{"compound": "IrPdGa2", "space_group": "P4/mmm", "method": "r2SCAN meta-GGA", "imaginary dielectric function ε2 (interband only) at 3 eV": 11, "imaginary dielectric function ε2 (interband only) at 5 eV": 6.3}
{"compound": "RhTiHf2", "space_group": "P4/mmm, no. 123", "method": "r2SCAN meta-GGA", "imaginary dielectric function ε2 (interband only) at 3 eV": 10, "imaginary dielectric function ε2 (interband only) at 5 eV": 10}
{"compound": "Au5RhY6", "space_group": "Immm, no. 71", "method": "r2SCAN meta-GGA", "imaginary dielectric function ε2 (interband only) at 3 eV": 6.7, "imaginary dielectric function ε2 (interband only) at 5 eV": 8.1}
{"compound": "SnPt6Rh2", "space_group": "P42/mnm, no. 136", "method": "r2SCAN meta-GGA", "imaginary dielectric function ε2 (interband only) at 3 eV": 13, "imaginary dielectric function ε2 (interband only) at 5 eV": 5.9}
{"compound": "Ir4CoV4", "space_group": "I4/mmm, no. 139", "method": "r2SCAN meta-GGA", "imaginary dielectric function ε2 (interband only) at 0.5 eV": 68, "imaginary dielectric function ε2 (interband only) at 0.75 eV": 47, "imaginary dielectric function ε2 (interband only) at 1 eV": 45, "imaginary dielectric function ε2 (interband only) at 1.25 eV": 48, "imaginary dielectric function ε2 (interband only) at 1.5 eV": 45, "imaginary dielectric function ε2 (interband only) at 2 eV": 47}
{"compound": "BiSnZr", "space_group": "P4/nmm, no. 129", "method": "r2SCAN+rVV10", "imaginary dielectric function ε2 (interband only) at 0.5 eV": 21, "imaginary dielectric function ε2 (interband only) at 0.75 eV": 20, "imaginary dielectric function ε2 (interband only) at 1 eV": 16, "imaginary dielectric function ε2 (interband only) at 1.25 eV": 16, "imaginary dielectric function ε2 (interband only) at 1.5 eV": 16, "imaginary dielectric function ε2 (interband only) at 2 eV": 21}
{"compound": "Ru5Nb2Ta", "space_group": "Pbam, no. 55", "method": "r2SCAN meta-GGA", "imaginary dielectric function ε2 (interband only) at 3 eV": 34, "imaginary dielectric function ε2 (interband only) at 5 eV": 16}
{"compound": "HfY", "space_group": "P-6m2, no. 187", "method": "r2SCAN meta-GGA", "imaginary dielectric function ε2 (interband only) at 0.5 eV": 85, "imaginary dielectric function ε2 (interband only) at 0.75 eV": 29, "imaginary dielectric function ε2 (interband only) at 1 eV": 22, "imaginary dielectric function ε2 (interband only) at 1.25 eV": 21, "imaginary dielectric function ε2 (interband only) at 1.5 eV": 22, "imaginary dielectric function ε2 (interband only) at 2 eV": 25}
{"compound": "Ti2Zr2Sc", "space_group": "P4/mbm, no. 127", "method": "r2SCAN meta-GGA", "imaginary dielectric function ε2 (interband only) at 3 eV": 15, "imaginary dielectric function ε2 (interband only) at 5 eV": 7.5}
{"compound": "PdZr6Te2", "space_group": "P-62m, no. 189", "method": "r2SCAN meta-GGA", "imaginary dielectric function ε2 (interband only) at 3 eV": 14, "imaginary dielectric function ε2 (interband only) at 5 eV": 7.8}
{"compound": "RuSrP", "space_group": "P4/nmm, no. 129", "method": "r2SCAN+rVV10", "imaginary dielectric function ε2 (interband only) at 0.5 eV": 9.1, "imaginary dielectric function ε2 (interband only) at 0.75 eV": 15, "imaginary dielectric function ε2 (interband only) at 1 eV": 24, "imaginary dielectric function ε2 (interband only) at 1.25 eV": 22, "imaginary dielectric function ε2 (interband only) at 1.5 eV": 13, "imaginary dielectric function ε2 (interband only) at 2 eV": 12}
{"compound": "Ir2Mg3Si", "space_group": "Fd-3m, no. 227", "method": "r2SCAN meta-GGA", "imaginary dielectric function ε2 (interband only) at 3 eV": 23, "imaginary dielectric function ε2 (interband only) at 5 eV": 7.0}
{"compound": "AlCuPd2", "space_group": "Fm-3m, no. 225", "method": "r2SCAN meta-GGA", "imaginary dielectric function ε2 (interband only) at 3 eV": 7.6, "imaginary dielectric function ε2 (interband only) at 5 eV": 6.0}
{"compound": "GaIn2Ir2", "space_group": "Immm, no. 71", "method": "r2SCAN meta-GGA", "imaginary dielectric function ε2 (interband only) at 3 eV": 8.1, "imaginary dielectric function ε2 (interband only) at 5 eV": 15}
{"compound": "Zn11AgLa", "space_group": "C2/m, no. 12", "method": "r2SCAN meta-GGA", "imaginary dielectric function ε2 (interband only) at 3 eV": 11, "imaginary dielectric function ε2 (interband only) at 5 eV": 5.0}
{"compound": "HgPdNa", "space_group": "Imma, no. 74", "method": "r2SCAN meta-GGA", "imaginary dielectric function ε2 (interband only) at 3 eV": 6.9, "imaginary dielectric function ε2 (interband only) at 5 eV": 2.9}
{"compound": "Sr3Mg2Au3Sn", "space_group": "Amm2", "method": "r2SCAN meta-GGA", "imaginary dielectric function ε2 (interband only) at 0.5 eV": 87, "imaginary dielectric function ε2 (interband only) at 0.75 eV": 46, "imaginary dielectric function ε2 (interband only) at 1 eV": 33, "imaginary dielectric function ε2 (interband only) at 1.25 eV": 24, "imaginary dielectric function ε2 (interband only) at 1.5 eV": 20, "imaginary dielectric function ε2 (interband only) at 2 eV": 14}
{"compound": "Ir5MnTi4", "space_group": "P4/mmm, no. 123", "method": "r2SCAN meta-GGA", "imaginary dielectric function ε2 (interband only) at 0.5 eV": 54, "imaginary dielectric function ε2 (interband only) at 0.75 eV": 35, "imaginary dielectric function ε2 (interband only) at 1 eV": 25, "imaginary dielectric function ε2 (interband only) at 1.25 eV": 18, "imaginary dielectric function ε2 (interband only) at 1.5 eV": 18, "imaginary dielectric function ε2 (interband only) at 2 eV": 23}
{"compound": "Ir3Sr2Ge5", "space_group": "Ibam, no. 72", "method": "r2SCAN meta-GGA", "imaginary dielectric function ε2 (interband only) at 3 eV": 11, "imaginary dielectric function ε2 (interband only) at 5 eV": 10}
{"compound": "ZrAu", "space_group": "P4/mmm", "method": "r2SCAN meta-GGA", "imaginary dielectric function ε2 (interband only) at 0.5 eV": 45, "imaginary dielectric function ε2 (interband only) at 0.75 eV": 39, "imaginary dielectric function ε2 (interband only) at 1 eV": 28, "imaginary dielectric function ε2 (interband only) at 1.25 eV": 22, "imaginary dielectric function ε2 (interband only) at 1.5 eV": 13, "imaginary dielectric function ε2 (interband only) at 2 eV": 9.0}
{"compound": "AuCaSi", "space_group": "Pnma, no. 62", "method": "r2SCAN meta-GGA", "imaginary dielectric function ε2 (interband only) at 3 eV": 13, "imaginary dielectric function ε2 (interband only) at 5 eV": 6.0}
{"compound": "ScPd8Sn2", "space_group": "Immm", "method": "r2SCAN meta-GGA", "imaginary dielectric function ε2 (interband only) at 3 eV": 12, "imaginary dielectric function ε2 (interband only) at 5 eV": 6.0}
{"compound": "Ir2Ru", "space_group": "I4/mmm, no. 139", "method": "r2SCAN meta-GGA", "imaginary dielectric function ε2 (interband only) at 0.5 eV": 161, "imaginary dielectric function ε2 (interband only) at 0.75 eV": 68, "imaginary dielectric function ε2 (interband only) at 1 eV": 53, "imaginary dielectric function ε2 (interband only) at 1.25 eV": 45, "imaginary dielectric function ε2 (interband only) at 1.5 eV": 44, "imaginary dielectric function ε2 (interband only) at 2 eV": 39}
{"compound": "Pd5As", "space_group": "C2/m", "method": "r2SCAN meta-GGA", "imaginary dielectric function ε2 (interband only) at 0.5 eV": 97, "imaginary dielectric function ε2 (interband only) at 0.75 eV": 71, "imaginary dielectric function ε2 (interband only) at 1 eV": 52, "imaginary dielectric function ε2 (interband only) at 1.25 eV": 39, "imaginary dielectric function ε2 (interband only) at 1.5 eV": 32, "imaginary dielectric function ε2 (interband only) at 2 eV": 20}